Computed values

compound  space group  system  functional  remark  result
Au2As  Fm-3m, #225  -  hybrid DFT (HSE06)  -  near-Fermi-level density of states (DOS, window half-width ≈ 0.2 eV) 0.307 states/eV per atom; Fermi-surface average of v_F 8.876 10⁵ m/s
Bi4Se4Br3Cl  Cm, #8  -  rVV10  -  harmonic average of the effective mass of holes over crystal directions 0.794 mₑ; polycrystalline shear modulus in the Voigt-Reuss-Hill approximation 13.00 GPa; E_Hill 33.45 GPa; Poisson's ratio (Voigt–Reuss–Hill average) 0.286
V3S5Se  P3m1, #156  -  rVV10  -  elastic constant C13 14.79 GPa; elastic constant C33 47.16 GPa; elastic constant C44 11.19 GPa; max. atomic spin moment m_s 0.803 μB; Poisson's ratio (Voigt–Reuss–Hill average) 0.266
SrAg2Sn3  P6/mmm, #191  -  MACE-MPA-0 (machine-learned potential)  -  polycrystalline shear modulus in the Voigt-Reuss-Hill approximation 10.56 GPa; E_Hill 29.23 GPa; elastic constant C11 58.60 GPa; elastic constant C12 32.27 GPa; elastic constant C13 30.27 GPa; elastic constant C33 74.05 GPa
MnSiO3  R-3, #148  lattice parameters set to MnGeO3 values  DFT (r2SCAN)  -  magnetization M 0.0 μ_B/atom
ZnLa2  C2/c, #15  -  HISS+SOC  -  near-Fermi-level density of states (DOS, window half-width ≈ 0.2 eV) 0.933 states/eV per atom
SrRuNiSi2  I-4m2  -  DFT (r2SCAN)  -  theoretical energy gap 0.0 eV
TiMo2  Cmmm, #65  -  DFT (PBEsol)  -  bulk modulus B_0 213 GPa
LaIrZn  P-6m2, #187  -  SOGGA  -  volume per atom 21 Å^3/atom
Al3P2Sb  Cm, #8  -  PET-OMAD-S (machine-learned potential)  -  lowest zone-center optical phonon frequency (negative if imaginary) 53.98 cm^-1
KLiZnO2  P3m1, #156  -  DFT (PBEsol)  -  lowest zone-center optical phonon frequency (negative if imaginary) 115.6 cm^-1; average high-frequency dielectric constant 3.703; directionally averaged lattice thermal conductivity κ_L at 300 K 6.183 W/m-K; κ_lat ⊥ c at 300 K 7.304 W/m-K; c-axis lattice thermal conductivity at 300 K 3.941 W/m-K; lattice thermal conductivity (κ_xx + κ_yy + κ_zz)/3 at 300 K with one isotope per element 6.286 W/m-K
MgPt2In  I4/mmm  -  optB88-vdW  -  E_f -0.7 eV per atom
ZrVW2N2  Amm2  on the lattice of ZrTiW2N2  DFT (r2SCAN)  -  near-Fermi-level density of states (DOS, window half-width ≈ 0.2 eV) 0.619 states/eV per atom; directionally averaged bare plasma frequency 3.590 eV; bulk resistivity × MFP, directional mean 13.06 10⁻¹⁶ Ω m²
Ca5VO6  C2/m, #12  +1% uniaxial strain parallel to [010]  DFT (r2SCAN)  not the ground state  max. atomic spin moment m_s 2.409 μB; energy relative to the unstrained structure 0.800 meV/atom; σ (uniaxial, tension positive) 1.966 GPa
CdGa4Sb4Te  R3m  -  PET-OMAD-S (machine-learned potential)  -  E_f -0.2 eV per atom
zinc-blende BeS  F-43m  +1% biaxial strain in the (110) plane  sX-LDA  -  theoretical direct band gap 6.338 eV; energy relative to the unstrained structure 1.951 meV/atom; mean in-plane normal stress in the tension-positive convention 2.353 GPa
Zn2PAt  I-42d, #122  -  DFT (r2SCAN)  -  E_f -0.5 eV per atom
TaNbMoP3  Cm  -  SCAN  -  near-Fermi-level density of states (DOS, window half-width ≈ 0.2 eV) 0.371 states/eV per atom
Ba2LaRuO6  R-3  -  PET-OMat-S+D3(BJ) (machine-learned potential)  not the ground state  lowest zone-center optical phonon frequency (negative if imaginary) 28.54 cm^-1
MnGa  P213, #198  -  DFT (r2SCAN)  without LO-TO splitting  maximum zone-center phonon frequency (no LO-TO splitting) 249 cm^-1
Ge2STe  Cm  -1% biaxial strain in the (001) plane  DFT (PBEsol)  -  unit-cell edge length a 7.058 Å; length of lattice vector b 3.941 Å; lattice parameter c 6.839 Å; mass density 5.627 g/cm3; mean NN distance 2.601 Å; shortest Te–neighbor distance in the first coordination shell 2.805 Å
Hf2Nb2CN2  Imm2, #44  -  PBEsol+DMFT  -  maximum long-time d-shell magnetic moment in the paramagnetic phase 0.133 μB; instantaneous d-shell moment (maximum over sites) 1.676 μB; quasiparticle mass enhancement 1/Z 1.070
MgZn2O3  I-4m2, #119  -  DFT (r2SCAN)  -  directionally averaged lattice thermal conductivity κ_L at 300 K 32.50 W/m-K; κ_lat ⊥ c at 300 K 36.40 W/m-K; lattice thermal conductivity (κ_xx + κ_yy + κ_zz)/3 at 300 K with one isotope per element 35.18 W/m-K
Cd2Zn2SSe3  Amm2  -  hybrid DFT (HSE06)  without LO-TO splitting  maximum zone-center phonon frequency (no LO-TO splitting) 267 cm^-1